Simulation summary

According to GGA-PBEsol, Ir substituting for Pd in ZrPd2O6 (P-31m) (1 in 6) has a ΔE_sub of -0.58 eV.
At the PBEsol+D3(BJ) level, As substituting for Te (site 2 of 6) in a sheet of Bi5SbS3Te6 (1 in 12) (remark: doubtful) shows a vacuum work function of 4.98 eV.
According to GGA-PBEsol, a neutral Mn vacancy in orthorhombic MgMnHfSe4 (Imma, #74) (simulation box of 28 atoms) has a spin polarization around the Fermi energy of 19.77 %, a net μ_spin per cell of 5.023 μB and a highest spin moment of any atom of 4.162 μB.
According to HSE06 hybrid DFT, Ge at the Sb position in monoclinic Ca2MnSbO6 (C2/m, #12) (on 1 of 4 sublattice sites) (remark: not the ground state) has a calculated largest energy gap near the Fermi level of 0.772 eV, a calculated E_LUMO − E_HOMO of 0.000 eV, a net μ_spin per cell of 15 μB and a highest spin moment of any atom of 3.672 μB.
At the r2SCAN meta-GGA level, Sr substituting for Mo in MgMoN2 (P63/mmc) (1 in 8) (remark: doubtful) shows a net μ_spin per cell of 2.319 μB and a highest spin moment of any atom of 0.516 μB.
According to GGA-PBEsol, tetragonal Ta2Ti5WMo4 (I4/mmm, #139) has an average DOS within approximately ±0.4 eV of the Fermi level of 1.354 states/eV per atom, a Voigt–Reuss–Hill shear modulus of 47.26 GPa, an E_VRH of 130.9 GPa, a largest normal-mode wavenumber at the simulation cell's Brillouin-zone center of 254.3 cm⁻¹, a Voigt-Reuss-Hill Poisson ratio ν_VRH of 0.386 and an isotropic aggregate VP of 4.992 km/s.
At the HSE06 hybrid DFT level, Y at the Zr position in ferroelectric orthorhombic ZrO2 (on 1 of 8 sublattice sites) (remark: doubtful: it includes the strain energy of another functional's geometry) shows a ΔE_sub of 2.64 eV.
According to GGA-PBEsol, B at the C position in hexagonal Ti6CSb2 (P-62m, #189) (on 1 of 6 sublattice sites) has an average DOS within approximately ±0.4 eV of the Fermi level of 0.881 states/eV per atom.
At the HISS level, tetragonal Rb2N3I(1 0 0) (P4/mbm, #127) (d_slab = 12.4 Å) shows a VBM depth below vacuum of 6.40 eV.
At the PET-OMat-S (machine-learned potential) level, Al substituting for Ga (site 2 of 3) in InGa2As3 (Pmm2) (1 in 8) shows a ΔE_sub of -0.29 eV.
According to HSE06 hybrid DFT, monoclinic Cs4IrO4(0 1 0) (C2/m, #12) (d_slab = 6.7 Å) has a VBM depth below vacuum of 2.17 eV.
At the r2SCAN+D3(BJ)-ATM level, monoclinic Y2ZnSn (P2_1/m, #11) shows an E_f of -0.67 eV/atom.
According to GGA-PBEsol, monoclinic Al2Si2SO5 (Cm, #8) (remark: doubtful) has an effective mass of electrons of 1.27 m0.
According to r2SCAN meta-GGA, cubic V6MnIn (Pm-3, #200) has a cell length a of 4.783 Å.
At the HSE06 hybrid DFT level, the (11-20) surface of TaNiSi (R-3m) (7.7 Å film) shows an average DOS within approximately ±0.2 eV of the Fermi level of 0.470 states/eV per atom.
According to HSE06 hybrid DFT, Ti at the Ga position (site 1 of 3) in orthorhombic Ga7AlAs8 (Fmm2, #42) (on 1 of 21 sublattice sites) has a calculated largest energy gap near the Fermi level of 1.559 eV, a calculated E_LUMO − E_HOMO of 1.559 eV, a net μ_spin per cell of 1 μB and a highest spin moment of any atom of 0.867 μB.
At the HSE06 hybrid DFT level, tetragonal Nb6NiCu(1 0 0) (I4/mmm, #139) (d_slab = 11.6 Å) shows a calculated E_gap of 0.00 eV.
At the r2SCAN+D3(BJ) level, triclinic HfNbSeSTe2 (P1, #1) shows an average distance d_avg from S to the 3 nearest atoms of 2.490 Å.
According to BEEF-vdW, Bi at the Sn position (site 1 of 3) in orthorhombic Ba2CuZn3Sn4 (C222, #21) (on 1 of 12 sublattice sites) has an average DOS within approximately ±0.4 eV of the Fermi level of 0.339 states/eV per atom.
According to rev-vdW-DF2, tetragonal Ti3InAl2 (P4/mmm, #123) has an average DOS within approximately ±0.2 eV of the Fermi level of 0.854 states/eV per atom.
According to SOGGA, trigonal MoRhCo2(11-20) (P3m1, #156) (d_slab = 8.0 Å) has a magnetization M of 0.87 μ_B/atom.
According to GGA-PBEsol, a neutral B vacancy (site 2 of 2) in monoclinic Cd5B3O9F (Cm, #8) (simulation box of 36 atoms) has an average nearest-neighbor outward relaxation at the defect site of -0.093 Å and a maximum displacement of a host atom from its unrelaxed position of 0.917 Å.
According to PET-OMat-S (machine-learned potential), tetragonal V8Ru (I4/mmm, #139) has an atomic volume of 13.4 Å3/atom.
At the PET-MAD-S 1.6 (machine-learned potential) level, the (100) surface of RbTl2F7 (Cmmm) (13.8 Å film) shows a surface energy per unit area of 0.36 J/m2.